## ordered Ta1.5Nb1.5S2 in Amm2, no. 38
LDA results
remark: doubtful: it includes the strain energy of another functional's geometry
mixing energy relative to Nb3S2 and Ta3S2 in the I4/mmm structure: 12.98 meV per atom